Al4Ga2Se3S3, sheet / DFT (r2SCAN) (remark: doubtful) / CBM effective mass: 0.54 m0
NaLaO2 (space group R-3m), (11-20) surface, 5.4 Å film / SCAN / VBM depth below vacuum: 3.5 eV
cadmium zinc oxide CdZn3O4 (space group No. 156), neutral cadmium monovacancy (site 2 of 2), 48-atom cell, from the pure elements / DFT (r2SCAN) / defect formation energy: 5.0 eV
Fe-Ni compound Fe2Ni3 (space group No. 12) / PET-OMat-S (machine-learned potential) / isotropic shear modulus μ (Hill approximation): 74.00 GPa / Young's modulus (Voigt–Reuss–Hill average): 191.9 GPa / Voigt-Reuss-Hill Poisson ratio ν_VRH: 0.297 / polycrystalline longitudinal elastic wave velocity v_l: 5.463 km/s / S-wave velocity of the polycrystalline material: 2.936 km/s / Debye temperature derived from elastic moduli: 437.1 K
ScAlN2 (space group P3m1), C substituting for N (next to 1 Al and 3 Sc), 1 in 18 / DFT (PBEsol) / lattice constant a: 3.326 Å / unit cell dimension c: 5.146 Å / average bond length at the dopant site (4 nearest neighbors): 2.046 Å / atomic volume change ΔΩ/Ω_0: 0.823 %
Re4As6S3 (space group No. 160) / DFT (PBE) (remark: doubtful) / mean density of states in a window of roughly ±0.4 eV centred on E_F: 0.086 states/eV per atom
SrHfSb2Te2 (space group No. 25), under -0.75% of biaxial strain in the (100) plane (on the ordered crystal's own axes) / DFT (PBEsol) / lattice constant a: 4.193 Å / unit-cell parameter b: 4.262 Å / unit cell dimension c: 9.208 Å
Si3Ge (space group No. 115) / DFT (PBEsol) / computed E_g: 0.2 eV